cubic In2O3, N atom occupying an O lattice site, q = +3, 2S = 2, with off-center relaxation of N
functional: DFT (PBEsol)
remark: rough, as an atom is too loosely held to be harmonic
on-site force constant of N (softest direction): 2.6 eV/Å²
on-site force constant of N (intermediate direction): 6.0 eV/Å²
on-site force constant of N (stiffest direction): 48.4 eV/Å²

zinc-blende InAs (F-43m), N on As's site, neutral
functional: hybrid DFT (HSE06)
on-site force constant of N (in any direction): 10.3 eV/Å²

diamond cubic Si, substitutional N, relaxed off-site N configuration, -1 charge state
functional: hybrid DFT (HSE06)
remark: from a small supercell, whose images affect the defect strongly
on-site force constant of N (softest direction): 5.1 eV/Å²
on-site force constant of N (intermediate direction): 21.2 eV/Å²
on-site force constant of N (stiffest direction): 21.2 eV/Å²

monoclinic HfO2 (P21/c), N on O's site, threefold O site, charge -1
functional: DFT (PBEsol)
on-site force constant of N (softest direction): 4.8 eV/Å²
on-site force constant of N (intermediate direction): 19.6 eV/Å²
on-site force constant of N (stiffest direction): 36.4 eV/Å²

corundum (Al2O3), N interstitial defect, q = -3
functional: DFT (r2SCAN)
on-site force constant of N (softest direction): 16.3 eV/Å²
on-site force constant of N (intermediate direction): 27.3 eV/Å²
on-site force constant of N (stiffest direction): 35.6 eV/Å²

cubic BP, N atom occupying a P lattice site, electrically neutral
functional: DFT (r2SCAN)
on-site force constant of N (in any direction): 18.4 eV/Å²